Computed values

| compound | symmetry | system | theory | remark | result |
|---|---|---|---|---|---|
| amorphous InGaZnO4 of low density (5.53 g/cm³) | - | O atom (neighbours Zn at 1.93 Å (which has 4 O), Zn at 1.97 Å (4 O), Zn at 2.00 Å (4 O), Zn at 2.01 Å (5 O); 3.9 Å from the defect) at an O vacancy holding one H (charge -1; as H on metal; the missing O was bonded to 1 In, 2 Ga and 1 Zn; nearest metals Ga at 1.8 Å, In at 2.5 Å, Ga at 2.5 Å, Zn at 2.7 Å and Zn at 2.9 Å) | LAK ΔSCF on r2SCAN geometries | not checked against measurements; a learned potential made the glass; it may ionize in a larger cell; metals trap two of the electrons, and in HSE06 such forms are almost never as stable as charge +1; includes a lasting rearrangement of the glass; without the cell's charged background, about 0.2 eV higher per unit of positive charge | core-electron binding energy shift ΔCEBE of O 1s from the O mean in the defect-free film -0.54 eV |
| amorphous indium gallium zinc oxide with an atomic ratio of In:Ga:Zn = 1:4:1 | - | O atom (neighbours Ga at 1.95 Å (which has 5 O), Ga at 1.99 Å (5 O), Ga at 2.01 Å (5 O), Ga at 2.08 Å (6 O)), no defects, quench #2 | r2SCAN ΔSCF | not checked against measurements; a learned potential made the glass | core-electron binding energy shift ΔCEBE of O 1s from the O mean in the defect-free film 0.25 eV |
| wurtzite GaN | P63mc | O on N's site next to a vacancy of N, charge 0, atom: O with 4 Ga at 1.93 to 2.20 Å, part of the defect | r2SCAN ΔSCF | such values missed their lab check | O 1s core-level binding energy shift relative to substitutional O on the N site in charge state +1 -1.08 eV; initial-state contribution to the O 1s core-level shift relative to substitutional O on the N site in charge state +1 -0.99 eV; final-state screening term in ΔE_B(O 1s) relative to O_N(q = +1) -0.09 eV |
| amorphous In-Ga-Zn oxide (In:Ga:Zn = 1:1:4) | - | O atom (of a hydroxyl; neighbours Zn at 2.02 Å (which has 4 O), Zn at 2.09 Å (4 O), In at 2.27 Å (5 O); H at 0.982 Å; 0.98 Å from the defect) at an O vacancy holding two H (charge +2; as one H on metal and a hydroxyl; the missing O was bonded to 1 In and 3 Zn; nearest metals Zn at 1.9 Å, Zn at 2.0 Å, Zn at 2.4 Å, In at 2.6 Å and Ga at 3.1 Å) | HSE06 ΔSCF on r2SCAN geometries | a learned potential made the glass; without the cell's charged background, about 0.2 eV higher per unit of positive charge | core-electron binding energy shift ΔCEBE of O 1s from the O mean in the defect-free film 1.51 eV |